Calculated properties

compound  symmetry  case  method  average displacement of first-nearest-neighbor atoms away from the defect site [angstrom]  maximum change in position of a host atom [angstrom]
monoclinic O<sub>2</sub>Zr  P2<sub>1</sub>/c, #14  neutral oxygen vacancy (V<sub>O</sub>) (3-fold site), cell size N<sub>atoms</sub> = 24  PBE  -0.001  0.089
rhombohedral ordered InGa0.5Al0.5O3  R3  neutral vacant indium site (site 2 of 2), 40 atoms per supercell  PBE  0.147  0.213
Fe  I4/mmm, #139  neutral vacancy (V<sub>Fe</sub>), cell size N<sub>atoms</sub> = 32  PBE  -0.019  0.036
PdPtSi  I-4m2, #119  neutral platinum vacancy (V<sub>Pt</sub>), cell size N<sub>atoms</sub> = 24  r2SCAN  0.022  0.073
Al<sub>2</sub>As<sub>2</sub>GaP  P3m1, #156  neutral arsenic vacancy (V<sub>As</sub>) (next to 3 Al and 1 Ga), +1.5% biaxial strain in the (0001) plane of the ordered structure, 24-atom supercell  PBE  -0.129  0.475
HfO<sub>8</sub>Si<sub>3</sub>  P2, #3  neutral silicon vacancy (V<sub>Si</sub>) (site 1 of 3), cell size N<sub>atoms</sub> = 24  PBE  0.155  0.335
D022 Al<sub>3</sub>Zr  -  neutral zirconium vacancy (V<sub>Zr</sub>), cell size N<sub>atoms</sub> = 36  PBE  -0.053  0.243
M'-YTaO4  P2/c  neutral Ta vacancy, 24-atom cell  PBE  0.195  0.342
LaScAl2O6  Imm2  neutral Sc vacancy, 40-atom cell  r2SCAN  0.240  0.328
Al<sub>3</sub>InP<sub>4</sub>  P-43m, #215  neutral indium-on-phosphorus antisite defect (In<sub>P</sub>), cell size N<sub>atoms</sub> = 32  PBEsol  0.202  0.242
Ga<sub>3</sub>InSe<sub>3</sub>Te  P1, #1  neutral selenium-on-tellurium antisite defect (Se<sub>Te</sub>) (site 1 of 2), cell size N<sub>atoms</sub> = 32  PBE+D3(BJ)  -0.057  0.075
SSeZn<sub>2</sub>  P3m1, #156  neutral zinc vacancy (V<sub>Zn</sub>) (next to 3 S and 1 Se), biaxially strained by +1% in the (0001) plane, cell of 36 atoms  PBE  0.001  0.160
CoO<sub>2</sub>Pt  R-3m, #166  neutral platinum-on-cobalt antisite defect (Pt<sub>Co</sub>), cell size N<sub>atoms</sub> = 28  PBE  0.097  0.098
Pt<sub>4</sub>S<sub>4</sub>Se<sub>3</sub>Te  P1, #1  neutral sulfur-on-selenium antisite defect (S<sub>Se</sub>) (site 3 of 3), cell size N<sub>atoms</sub> = 24  rev-vdW-DF2  -0.037  0.093
NbWMoSi6  I4mm  neutral Si vacancy (next to 4 Mo, 5 Si and 1 W), 36-atom cell  PBE  -0.020  0.140
SSe<sub>3</sub>W<sub>2</sub>  P-1, #2  neutral selenium vacancy (V<sub>Se</sub>) (site 3 of 3), cell size N<sub>atoms</sub> = 24  r²SCAN+D3(BJ)  -0.070  0.093
MgCdS2  R-3m  neutral Mg vacancy, 28-atom cell  r2SCAN  0.143  0.147
TiNbAl6  C2/m  neutral Ti-on-Al antisite (next to 8 Al, 3 Nb and 1 Ti), 24-atom cell  PBEsol  -0.007  0.035
H<sub>4</sub>NbTi  R-3m, #166  neutral hydrogen vacancy (V<sub>H</sub>) (4-fold site), cell size N<sub>atoms</sub> = 24  PBEsol  -0.028  0.029
9R-SZn  -  neutral sulfur vacancy (V<sub>S</sub>) (site 1 of 3), cell size N<sub>atoms</sub> = 24  PBE  -0.136  0.703
AlGa<sub>2</sub>InO<sub>6</sub>  Cm, #8  neutral aluminum-on-gallium antisite defect (Al<sub>Ga</sub>) (site 2 of 2), cell size N<sub>atoms</sub> = 30  PBE  -0.072  0.083
Hf3Nb5N8  Pmm2  neutral N vacancy (site 3 of 4), 32-atom cell  PBEsol  0.009  0.030
tetragonal WSi2  I4/mmm  neutral W-on-Si antisite, under -0.5% of biaxial strain in the (001) plane, 27-atom cell  PBEsol  0.017  0.040
GeSb<sub>2</sub>Se<sub>2</sub>Te<sub>2</sub>  R3m, #160  neutral tellurium vacancy (V<sub>Te</sub>) (3-fold site), cell size N<sub>atoms</sub> = 28  rVV10  -0.097  0.230